Calculated properties

Hf$_2$Pt$_3$ in I4/mmm, tetragonal by r²SCAN -> 450 nm reflectance 39 %, 550 nm reflectance 36 %, 633 nm reflectance 31 %, 650 nm reflectance 31 %
Hf2Rh5Pt in Pbam by r²SCAN -> 450 nm reflectance 55 %, 550 nm reflectance 38 %, 633 nm reflectance 59 %, 650 nm reflectance 62 %
CaMg$_5$Pd$_6$ in P2/m, monoclinic by r²SCAN -> 450 nm reflectance 57 %, 550 nm reflectance 63 %, 633 nm reflectance 65 %, 650 nm reflectance 66 %
Ti$_8$Pd$_3$Ag in P4/mmm, tetragonal by r²SCAN -> 450 nm reflectance 59 %, 550 nm reflectance 61 %, 633 nm reflectance 62 %, 650 nm reflectance 62 %
Sr$_2$CuAuSb$_2$ in P-6m2, hexagonal by r2SCAN+rVV10 -> 450 nm reflectance 49 %, 550 nm reflectance 53 %, 633 nm reflectance 52 %, 650 nm reflectance 51 %
Ni6SnGe in P4/mmm by r²SCAN -> 450 nm reflectance 54 %, 550 nm reflectance 67 %, 633 nm reflectance 71 %, 650 nm reflectance 72 %
LaIr$_5$P$_2$ in Immm, orthorhombic by r²SCAN -> 450 nm reflectance 48 %, 550 nm reflectance 54 %, 633 nm reflectance 57 %, 650 nm reflectance 56 %
Sr5Mg4Zn in P4/mmm by r²SCAN -> 450 nm reflectance 58 %, 550 nm reflectance 60 %, 633 nm reflectance 56 %, 650 nm reflectance 55 %
CaPd14Bi in P4/mmm by r²SCAN -> 450 nm reflectance 57 %, 550 nm reflectance 62 %, 633 nm reflectance 65 %, 650 nm reflectance 66 %
La$_3$Ir$_2$Al$_4$ in C2/m, monoclinic by r²SCAN -> 450 nm reflectance 51 %, 550 nm reflectance 52 %, 633 nm reflectance 55 %, 650 nm reflectance 56 %
Hf$_2$CoCuSn$_2$ in P3m1, trigonal by r²SCAN -> 450 nm reflectance 49 %, 550 nm reflectance 49 %, 633 nm reflectance 47 %, 650 nm reflectance 48 %
Co4Rh in I4/m by r²SCAN -> 450 nm reflectance 61 %, 550 nm reflectance 63 %, 633 nm reflectance 63 %, 650 nm reflectance 63 %
Sc$_6$SiS$_4$ in Cmcm, orthorhombic by r²SCAN -> 450 nm reflectance 38 %, 550 nm reflectance 37 %, 633 nm reflectance 52 %, 650 nm reflectance 54 %
Hf$_6$PtZn$_5$ in Immm, orthorhombic by r²SCAN -> 450 nm reflectance 53 %, 550 nm reflectance 54 %, 633 nm reflectance 55 %, 650 nm reflectance 56 %
Ba2Pt2Au in Immm by r²SCAN -> 450 nm reflectance 40 %, 550 nm reflectance 41 %, 633 nm reflectance 45 %, 650 nm reflectance 46 %
LaMgAuGa in F-43m by r²SCAN -> 450 nm reflectance 49 %, 550 nm reflectance 62 %, 633 nm reflectance 68 %, 650 nm reflectance 69 %
CaMgAu$_4$ in C2/m, monoclinic by r²SCAN -> 450 nm reflectance 58 %, 550 nm reflectance 70 %, 633 nm reflectance 65 %, 650 nm reflectance 64 %
Mg$_2$Ag$_3$Zn$_2$ in C2/m, monoclinic by r²SCAN -> 450 nm reflectance 71 %, 550 nm reflectance 67 %, 633 nm reflectance 66 %, 650 nm reflectance 66 %
SrMg$_2$Ag$_2$ in I4/mmm, tetragonal by r²SCAN -> 450 nm reflectance 74 %, 550 nm reflectance 83 %, 633 nm reflectance 83 %, 650 nm reflectance 84 %
Ba$_3$Pd$_4$Sn$_2$ in C2/m, monoclinic by r²SCAN -> 450 nm reflectance 39 %, 550 nm reflectance 44 %, 633 nm reflectance 47 %, 650 nm reflectance 47 %
MgHf$_2$Ga$_9$ in P4/mmm, tetragonal by r²SCAN -> 450 nm reflectance 70 %, 550 nm reflectance 68 %, 633 nm reflectance 69 %, 650 nm reflectance 69 %
Sr$_3$Zn$_2$Ga$_4$ in C2/m, monoclinic by r²SCAN -> 450 nm reflectance 28 %, 550 nm reflectance 52 %, 633 nm reflectance 61 %, 650 nm reflectance 62 %
ScIr$_5$ in Cmmm, orthorhombic by r²SCAN -> 450 nm reflectance 63 %, 550 nm reflectance 66 %, 633 nm reflectance 66 %, 650 nm reflectance 66 %
Sc$_2$NiB$_6$ in Pbam, orthorhombic by r²SCAN -> 450 nm reflectance 43 %, 550 nm reflectance 44 %, 633 nm reflectance 45 %, 650 nm reflectance 45 %